Calculated properties

ZnO, substitutional Br on the O site (Br_O), q = +1, n_def = 1 × 10²⁰ cm⁻³, no scattering by free carriers | r²SCAN + T-matrix and Boltzmann transport (remark: this method missed its lab check on dopants that give free carriers; the defect's scattering is probably a little low) | avg. phonon-defect relaxation rate 1/τ_def (f = 1.5 THz) 7.3 ns⁻¹ | avg. phonon-defect relaxation rate 1/τ_def (f = 2 THz) 90 ns⁻¹ | avg. phonon-defect relaxation rate 1/τ_def (f = 3 THz) 59 ns⁻¹ | avg. phonon-defect relaxation rate 1/τ_def (f = 4 THz) 55 ns⁻¹
amorphous In-Ga-Zn-O (In:Ga:Zn = 1:1:2), Ga atom (bonded to 4 O at 1.83 to 1.86 Å), pristine structure from quench run 8 | LAK on r²SCAN geometries (remark: such values missed their lab check; a learned potential made the glass) | gallium-71 quadrupolar coupling C_Q 19.9 MHz
Si [Fd-3m, no. 227], C at an Si lattice site, negative Frank partial (vacancy type),, Burgers vector 1/3⟨111⟩, line along ⟨110⟩, fault plane (111), core structure: 5/7 ring, with every atom fourfold, one defect per 15.4 Å of line | dielectric-dependent r²SCAN hybrid on r²SCAN geometries (remark: the same calculation in r2SCAN missed its lab check) | binding energy to the dislocation in charge state 0 (positive = attractive) 1.74 eV
SiO2 on 4H-SiC(11-20), O vacancy (charge 0; 2.2 Å into the amorphous SiO2 from the interface; nearest its centre are Si at 1.4 Å, Si at 1.5 Å and O at 2.3 Å) in a stack | PBEsol on HSE06 geometries (remark: atoms' shifts narrowly missed their lab check; one small model of the interface) | defect-induced initial-state ΔE_B(O 1s) for one atom at a distance of 3.2 Å from the defect center 0.07 eV | defect-induced initial-state ΔE_B(O 1s) for one atom at a distance of 3.3 Å from the defect center 0.05 eV | defect-induced initial-state ΔE_B(O 1s) for one atom at a distance of 3.5 Å from the defect center 0.00 eV | defect-induced initial-state ΔE_B(Si 2p) for one atom at a distance of 3.7 Å from the defect center 0.00 eV | mean defect-induced chemical shift of the silicon 2p binding energy (initial state, 2 atoms, lower-valued of 2 environments at 3.8 Å from the defect centre) -0.05 eV | defect-induced initial-state Si 2p binding-energy shift for one atom 3.8 Å from the defect center (higher-valued of 2 site types at that distance) 0.03 eV
α-cristobalite SiO2(101) with 4.9 single silanols per nm², reaction B-O-H* + AlMe3 → B-O-AlMe2* + CH4 (next cycle's ligand exchange; following O-H* + BCl3 → O-BCl2* + HCl and then O-BCl2* + H2O → O-BCl(OH)* + HCl and then O-BCl(OH)* + H2O → O-B(OH)2* + HCl; the grafted B is bonded to one O of the surface), 1.63 nm² cell | r²SCAN+rVV10 (remark: this method missed its lab check on barriers) | E(TS) − E(adsorbed reactants) 0.60 eV | ΔE‡ relative to separated reactants -0.54 eV
GaN, Fe–vacancy complex (Fe_Ga–V_N), μ_tot(q = +2) = 4 μB, μ_tot(q = +1) = 5 μB | HISS | generalised configuration coordinate offset ΔQ between the +2 and +1 charge states 6.02 amu^½ Å | peak atomic displacement for the +2/+1 charge-state pair 0.39 Å
TiN(111), with a full layer of NH in the places of the next N, Hf atom (bonded to 4 Cl, and to 2 N of the surface) of intact adsorbed HfCl4, coverage 1.08 per nm² | PBEsol ΔSCF on r²SCAN+rVV10 geometries (remark: not checked against measurements; an idealized termination; less sure for a transition metal in a compound) | E_B(Hf 4f7/2) + Φ(adsorbate-free surface) − E_B(Hf 4f7/2 of Hf bonded to 4 Cl in gas-phase HfCl4) -5.10 eV
ordered Sc0.125Al0.875N [Cm, no. 8], substitutional Pt on the Al site (Pt_Al), ordered-alloy cell, site 2a, N coordination number 4, mean interatomic distance to these N atoms 1.91 Å | DD-RSH-CAM (remark: spin-orbit coupling matters here, and is left out; less sure for a partly filled d or f shell) | (-/2-) defect level above the top of the valence band 3.85 eV | (-/2-) defect level below the bottom of the conduction band 2.15 eV | (2-/3-) defect level above the top of the valence band 4.50 eV | (2-/3-) defect level below the bottom of the conduction band 1.50 eV
amorphous In-Zn-O with In:Zn = 1:2, Zn atom (bonded to 4 O; 3.93 Å from the defect) at interstitial H (charge -1; as a hydroxyl; nearest metals Zn at 2.2 Å, Zn at 2.2 Å, Zn at 2.6 Å, In at 2.7 Å and In at 2.9 Å) | r²SCAN (remark: not checked against measurements; a learned potential made the glass; it may ionize in a larger cell; metals trap two of the electrons, and in HSE06 such forms are almost never as stable as charge +1; without the cell's charged background, about 0.2 eV higher per unit of positive charge; with the core hole its sign may differ) | initial-state contribution to the Zn 1s binding energy shift from the average over Zn atoms in the defect-free film -0.04 eV | Zn 1s BE shift (initial state only, same atom, defective minus pristine) 0.13 eV
amorphous In-Ga-Zn-O (In:Ga:Zn = 2:3:1), Ga atom (bonded to 5 O at 1.83 to 2.04 Å), pristine structure from quench run 5 | LAK on r²SCAN geometries (remark: such values missed their lab check; a learned potential made the glass) | gallium-71 quadrupolar coupling C_Q -13.3 MHz
cristobalite-like GeSe2 [I-42d, no. 122], substitutional Au on the Ge site (Au_Ge) | DD-RSH-CAM | d_min(Au–Se), q = -1 2.49 Å | displacement of Au from the lattice site in charge state -1 0.03 Å | d_min(Au–Se), q = -2 2.53 Å | displacement of Au from the lattice site in charge state -2 0.08 Å | d_min(Au–Se), q = -3 2.47 Å | displacement of Au from the lattice site in charge state -3 0.70 Å
HBr(ad) → Br(ad) + H(ad) on the Si-terminated tetragonal MoSi2(112) slab pre-dosed with 6.5 Br per nm², in-plane cell area 1.24 nm² | RPBE//rev-vdW-DF2 (remark: the layer has a lower arrangement that the search missed; the surface itself rearranges) | E_TS − E(gas-phase reactant) 1.05 eV | change in transition-state energy from the clean surface, with both energies relative to the gas 0.94 eV
O monovacancy near the interface of Al2O3-capped, In-terminated InP(001), 0.1 Å into the amorphous Al2O3 from interface 1, the upper cation-terminated (001) face of InP against Al2O3, at a site bonded to 1 Al + 2 In | r²SCAN (remark: one site in one model; includes a wider rearrangement of the stack; not converged with the cell's size; a lower structure may be missing; the same calculation in HSE06 missed its lab check) | effective correlation energy U for defect charge q = +1 -0.20 eV
OH-terminated anatase TiO2(001) (4.7 terminal OH nm⁻²), O atom (bonded to C, and to Ti of the surface) of intact adsorbed MeCHO, θ = 0.78 nm⁻² | r²SCAN ΔSCF on r²SCAN+rVV10 geometries (remark: not checked against measurements; the real surface's full reconstruction is left out; at best metastable, as a reacted form is lower) | initial-state part of the O 1s shift (relative to O bonded to C in gaseous MeCHO) 1.79 eV
reaction W(C6H6)* → W(cyclo[CCHCHCHCHCH])* + H* on W(110) | r²SCAN+rVV10//rev-vdW-DF2 (remark: the same calculation in rev-vdW-DF2 missed its lab check; an adsorbate's ring lies on the surface, and has nearly left its metal) | activation barrier relative to the adsorbed reactant 0.93 eV
bixbyite In2O3, Mg–N complex (Mg_In–N_O), charge +1, spin 1/2, on the In site with 6 O at a mean 2.19 Å, about C1 symmetry, nucleus: O with 4 In at 2.14 to 2.24 Å, 2.72 Å from the atom with the most spin | r²SCAN on HSE06 geometries | ¹⁷O quadrupole coupling constant 1.70 MHz | ∫(ρ↑ − ρ↓) dV over the atom's Voronoi cell 0.038 electrons
AlN, Ti–Zr complex (Ti_Al–Zr_Al), charge -2, atom: Ti with 4 N at 2.05 to 2.10 Å and 1 Zr at 2.60 Å, part of the defect | r²SCAN ΔSCF (remark: such values missed their lab check, which had only other elements) | ΔE_B(Ti 2p) relative to Ti_Al (q = +1) -5.31 eV | initial-state contribution to the Ti 2p core-level shift relative to substitutional Ti on the Al site in charge state +1 -4.57 eV | final-state screening term in ΔE_B(Ti 2p) relative to Ti_Al(q = +1) -0.74 eV
reaction Pt(CO)* → Pt* + CO* on Si-terminated PtSi(011) (axes b < a < c) precovered with 5.1 Cl per nm², in-plane cell area 1.58 nm² | rev-vdW-DF2 (remark: this method puts whole depositions too far uphill; the surface itself rearranges) | ΔE of reaction with adsorbates at infinite separation 1.37 eV
amorphous In-Ga-Zn-O (In:Ga:Zn = 1:2:1), O atom (bonded to 2 Ga and 2 Zn; 2.77 Å from the defect) at an O vacancy (charge 0; the missing O was bonded to 2 Ga and 1 Zn; nearest metals Ga at 1.6 Å, Ga at 1.9 Å, Zn at 2.6 Å, Ga at 3.0 Å and Ga at 3.1 Å) | LAK on r²SCAN geometries (remark: such values missed their lab check; a learned potential made the glass) | ¹⁷O QCC (C_Q) 1.67 MHz
aminated monoclinic HfO2(001), with 3.8 bridging NH2 and 3.8 bridging OH per nm², reaction N-H* + SiH3(NiPr2) → N-SiH3* + HNiPr2 (first ligand exchange), in-plane supercell area of 1.06 nm² | r²SCAN+rVV10 (remark: this method missed its lab check on barriers; the path ends above the lowest product, and the step's own rise may be far lower) | overall energy barrier including desorption (largest rise from any state to a subsequent one) 1.42 eV
F_N defect near the interface of SiO2 with the polar faces of GaN, 3.2 Å into the GaN from its (0001) gallium-face interface with SiO2 (interface 1) | HSE (remark: one site in one model; a metastable level; its depth differs with its charge; this method missed its lab check) | E_t − E_v (+2/+1), GaN 2.72 eV | E_t − E_v (+1/0), GaN 2.32 eV
antipolar orthorhombic (Pbca) ZrO2 with Ce on 12.5% of the cation sites, clamped to the polar phase's (001) plane at -2% biaxial strain, in its own lowest orientation, one quasi-random Zr28Ce4O64 cell | r²SCAN (remark: not checked against measurements) | ΔE relative to the polar Pca2_1 film -27.8 meV per formula unit
vapor-phase conversion of RhCl3 into RhHBrCl3 via HBr oxidative addition | CCSD(T)//ωB97X-D3(BJ) (remark: the same calculation in ωB97M-V missed its lab check on activation energies; a ground state's spin is unsure; its basis overbinds saddles with such heavy atoms, so the barrier is probably too low) | ΔH‡(298 K) relative to separated reactants on the triplet surface 63.7 kJ mol⁻¹
free-standing Al2O3(010) (θ parent phase, C2/m, thickness of 10 cation layers), top and bottom surfaces each with 3 HF added per 64 Å², Miller indices of the 11.8 × 2.9 × 5.6 Å cell | r²SCAN+rVV10 (remark: not checked against measurements) | average Bader charge on the cations of cation plane 1, counting inwards from the surface (mean of the two sides) 2.50 e | average Bader charge on the cations of cation plane 2, counting inwards from the surface (mean of the two sides) 2.51 e | average Bader charge on the cations of cation plane 3, counting inwards from the surface (mean of the two sides) 2.50 e | average Bader charge on the cations of cation plane 4, counting inwards from the surface (mean of the two sides) 2.50 e | average Bader charge on the cations of cation plane 5, counting inwards from the surface (mean of the two sides) 2.50 e
near-interface Ga vacancy in a pseudomorphic Al0.5Ga0.5N/GaN(0001) heterostructure, 1.6 Å inside GaN from its N-polar (000-1) interface with Al0.5Ga0.5N (interface 2), bonded to 4 N | r²SCAN (remark: one site in one model; the defect moves or rebonds away from this site; not converged with the cell's size; a broken-symmetry spin state; the same calculation in HSE06 missed its lab check) | effective correlation energy U for defect charge q = +2 -0.57 eV
single W adatom on Ru(0001) with Pb in a quarter of its top layer | RPBE (remark: the same calculation in r2SCAN+rVV10 missed its lab check on metal adatoms; the adatom is metastable, as it's lower once it enters or rearranges the surface; the added element's arrangement is assumed) | energy of adsorption from the free atom (negative for stable adsorption) -5.880 eV
ordered Hf0.5Zr0.5O2 [P21, no. 4], substitutional Pb on the Zr site (Pb_Zr), chemically ordered alloy | r²SCAN with HSE06 band edges | zero-phonon line for electron capture in charge state -1 2.87 eV | Franck–Condon shift for electron capture at charge -1 0.92 eV | avg. phonon energy (e⁻ capture at q = -1) 67 meV | Huang–Rhys factor (lower bound) for electron capture in the -1 charge state 13.7 | classical barrier height E_b for radiationless electron capture at defect charge -1 1.03 eV | 300 K emission peak width (FWHM) for capture of a CBM electron by the -1 charge state 0.63 eV
hydroxylated monoclinic ZrO2(-111), with 4.5 bridging OH per nm², Cl atom (bonded to Zr of the surface) of intact adsorbed Si2Cl6, coverage 0.75 per nm² | r²SCAN+rVV10 (remark: partly dissociated, with a bond stretched by over 18%; a bond of the surface opens) | adsorbate–surface Cl–Zr bond length 2.66 Å | height z (z = 0 at the top heavy atom of the adsorbate-free surface) 0.7 Å
amorphous Ga-Zn-O with Ga:Zn = 5:1, O atom (bonded to 3 Ga; 3.67 Å from the defect) at interstitial H (charge -1; as H on metal; nearest metals Zn at 1.6 Å, Ga at 1.8 Å, Ga at 2.7 Å, Ga at 2.8 Å and Ga at 2.8 Å) | LAK on r²SCAN geometries (remark: such values missed their lab check; a learned potential made the glass; usually not the lowest form at this charge) | ¹⁷O QCC (C_Q) 5.10 MHz
amorphous In-Zn-O with In:Zn = 1:1, O atom (bonded to 1 In and 2 Zn at 1.91 to 2.11 Å), pristine structure from quench run 5 | r²SCAN with semicore states (remark: such values missed their lab check; a learned potential made the glass) | ¹⁷O QCC (C_Q) 4.41 MHz
amorphous Ga2O3, O atom (neighbours Ga at 1.79 Å (which has 3 O), Ga at 1.90 Å (5 O), Ga at 2.21 Å (5 O); 2.64 Å from the defect) at an O vacancy with one H 2.1 Å away (charge 0; as H on metal; the missing O was bonded to 3 Ga; the metals nearest to the vacant site are Ga at 1.1 Å, Ga at 1.8 Å, Ga at 3.0 Å, Ga at 3.5 Å and Ga at 3.7 Å) | r²SCAN (remark: a learned potential made the glass; this form is never the stable one in HSE06) | s-orbital spin population in the atom's PAW sphere 0.004 electrons | p contribution to the atom's net spin in its projector augmented-wave (PAW) sphere 0.091 electrons
Al/Ru-terminated RuAl(110) with one Ru atom 2.1 Å below the surface replaced by Sb | r²SCAN+rVV10 on rescaled rev-vdW-DF2 geometries (remark: the same calculation in rev-vdW-DF2 missed its lab check on pure metals; the slab may have a lower magnetic state) | substitutional incorporation energy (Sb source: gaseous SbH3 minus 3/2 H2, Ru sink: crystalline Ru) -0.26 eV | segregation energy relative to the equivalent site 4.2 Å below the surface (negative if this site is favored) -0.54 eV